Calculated properties

r2SCAN+D3(BJ) predicts that monoclinic SO2 (sulfur dioxide) in #9 has a directionally averaged hole effective mass (harmonic mean) of 4.549 m0. SevenNet-l3i5 (machine-learned potential) gives Cu4ZnCdO8 in F-43m a formation energy from the elements of -0.60 eV/atom. HSE gives orthorhombic BaCaPb4 in #62 (under biaxial strain of +1.5% in the (010) plane) a computed VBM–CBM gap of 0.00 eV. GGA-PBEsol predicts that trigonal Ge3Si2C in #156 (under biaxial strain of -1% in the (10-10) plane) has an atomic volume of 17.8 Å^3/atom. PBEsol+D3(BJ) gives Te2I in C2/m (remark: doubtful: the gap is so narrow that the bands may be crossed or inverted) a computed Eg^dir of 0.474 eV. DFT-LDA predicts that Y2PN2 in I4/mmm has a softest optical mode frequency at q = 0 (negative if unstable) of 107.3 cm^-1. r²SCAN predicts that tetragonal Au9AgIn2 in #123 has a unit-cell parameter a of 4.202 Å, a cell length c of 12.31 Å, a mass density of 16.12 g/cc and an average distance from each atom to its closest neighbor of 2.924 Å. HSE predicts that orthorhombic LaAuS2 in #58 has an atomic volume of 25.7 Å^3/atom.